Crystal, Functional, Remark, Result
trigonal MgI2(0001)/hexagonal BN(0001) interface, r2SCAN+rVV10, -, work of separation 0.240 J/m²; shortest distance across 3.83 Å; interface dipole 0.119 eV
cubic PtAl(100)/cubic SrS(100) interface, r2SCAN+rVV10, this method failed a lab check: work of separation, work of separation 0.857 J/m²
P41212 Ti5Si4(001) on Fm-3m NaI(100), r2SCAN+rVV10, this method failed a lab check: work of separation, work of separation 0.823 J/m²
α2-Ti3Al(0001)/rhombohedral B6P(0001) interface, r2SCAN+rVV10, this method failed a lab check: work of separation, work of separation 5.08 J/m²
cubic CaF2(111)/zircon-type ZrSiO4(100) interface, r2SCAN+rVV10, -, work of separation 1.21 J/m²; shortest distance across 2.03 Å; interface dipole -0.800 eV
rhombohedral LaAlO3(11-20)/chalcopyrite CuBS2(101) interface, r2SCAN+rVV10, -, work of separation 1.14 J/m²; shortest distance across 1.92 Å; interface dipole -0.673 eV
Fm-3m Cu(111) on P42/m La2Pd2O5(100), r2SCAN+rVV10, this method failed a lab check: work of separation, work of separation 1.09 J/m²
V(110) on Ti-ended Ti2AlN(0001) (211 MAX structure), r2SCAN+rVV10, -, work of separation 5.04 J/m²; work of adhesion (at most twice the metal's surface energy) 5.04 J/m²; contact angle 43.7 degrees; spacing 2.33 Å
Pnna BiNbO4(010) on Pmc21 AlGaN2(100) [wurtzite (11-20)], r2SCAN+rVV10, -, work of separation 1.66 J/m²; shortest distance across 1.90 Å; interface dipole -2.66 eV
cubic BaF2(111)/monoclinic As2S3(010) interface, r2SCAN+rVV10, -, work of separation 0.265 J/m²; shortest distance across 2.79 Å; interface dipole -0.108 eV
cubic SrF2(111)/β-PbF2(111) interface, r2SCAN+rVV10, -, work of separation 0.943 J/m²; shortest distance across 2.48 Å; interface dipole -0.359 eV
tetragonal SnO2(110)/cubic TlBr(110) interface, r2SCAN+rVV10, -, work of separation 0.807 J/m²; shortest distance across 2.38 Å; interface dipole 1.31 eV
cubic CuCl(110)/cubic LaAlO3(110) interface, r2SCAN+rVV10, -, work of separation 0.962 J/m²; shortest distance across 1.85 Å; interface dipole 1.17 eV
R-3m KLaO2(0001) on Fm-3m HfO2(111), r2SCAN+rVV10, -, work of separation 0.273 J/m²; shortest distance across 3.13 Å; interface dipole -1.28 eV
cubic YZn(110)/hexagonal AlN(11-20) interface, r2SCAN+rVV10, this method failed a lab check: work of separation, work of separation 1.82 J/m²
wurtzite-derived Mg2PN3(100)/chalcopyrite AgAlTe2(110) interface, r2SCAN+rVV10, -, work of separation 0.722 J/m²; shortest distance across 1.85 Å; interface dipole -1.59 eV